First-principles data

1. TaV2O6 in P41, temperature: 300: Boltzmann equation in the hybrid HSE06 (remark: without scattering by spins) average κL at 300 K (HSE06, BTE) 4.92 W m⁻¹ K⁻¹, HSE06 Boltzmann-transport lattice thermal conductivity κl along the poorest-conducting direction at 300 K 4.77 W m⁻¹ K⁻¹, lattice thermal conductivity anisotropy ratio κ_max/κ_min at 300 K (BTE, HSE06) 1.09
2. O9 Sn2 Ta2 in #10, temperature: 300, grain: 20: Boltzmann equation in the hybrid HSE06 average κL at 300 K (HSE06, BTE) 10.83 W m⁻¹ K⁻¹, HSE06 Boltzmann-transport lattice thermal conductivity κl along the poorest-conducting direction at 300 K 5.08 W m⁻¹ K⁻¹, lattice thermal conductivity anisotropy ratio κ_max/κ_min at 300 K (BTE, HSE06) 2.91, average fractional linewidth Γ/ω at T = 300 K from the HSE06 phonon BTE 1.80 %, proportion of lattice thermal conductivity due to interband phonon tunnelling at 300 K (Boltzmann transport, HSE06) 4.00 %, isotropically averaged κph for 20 nm grains at 300 K at the HSE06 level 5.3 W m⁻¹ K⁻¹
3. Ba1 Mg1 Ni2 O6 in #148, temperature: 300: Boltzmann equation in the hybrid HSE06 average κL at 300 K (HSE06, BTE) 19.22 W m⁻¹ K⁻¹, κL along the lowest-κL direction (HSE06, 300 K) 7.63 W m⁻¹ K⁻¹, maximum-to-minimum directional phonon thermal conductivity ratio at 300 K from HSE06 3.3, mean fractional phonon linewidth ⟨Γ/ω⟩ at T = 300 K from HSE06 0.6 %, proportion of lattice thermal conductivity due to interband phonon tunnelling at 300 K (Boltzmann transport, HSE06) 1.01 %
4. CuIn4Se6 in P1, temperature: 300: Boltzmann equation in the hybrid HSE06 average κL at 300 K (HSE06, BTE) 0.69 W m⁻¹ K⁻¹, HSE06 Boltzmann-transport lattice thermal conductivity κl along the poorest-conducting direction at 300 K 0.55 W m⁻¹ K⁻¹, lattice thermal conductivity anisotropy ratio κ_max/κ_min at 300 K (BTE, HSE06) 1.43, average fractional linewidth Γ/ω at T = 300 K from the HSE06 phonon BTE 3.46 %, proportion of lattice thermal conductivity due to interband phonon tunnelling at 300 K (Boltzmann transport, HSE06) 19.66 %